Computed values

Compound & Symmetry & Case & measured & Theory & Remark & Calculated E$_{g}$ [eV] \\
\hline
MgFeGa & I4mm & - & - & HSE06 hybrid DFT & not the ground state & 0.00 \\
Ba2LiAuAs2 & P-6m2 & -2% biaxial strain in the (10-10) plane & - & vdW-DF3-opt2 & - & 0.00 \\
ScAl2B2N5 & Imm2 & on the lattice of GaAl2B2N5 & - & HSE06 hybrid DFT & - & 2.99 \\
YSc$_{3}$O$_{8}$ & Cm & (010) plane strained biaxially by +1.6% & - & HSE06 hybrid DFT & - & 5.22 \\
Na$_{3}$Ag$_{3}$SbAs & R3m & - & - & SCAN & - & 0.35 \\
HfTiZrPd & P4mm & - & - & HISS+SOC & - & 0.00 \\
CdZn$_{2}$Te$_{3}$ & Cc & (001) plane strained biaxially by -0.75% & - & DFT-LDA & - & 0.77 \\
B3 MgSe & - & - & band gap = 4.0 eV (zincblende) & MS1 & - & 3.50 \\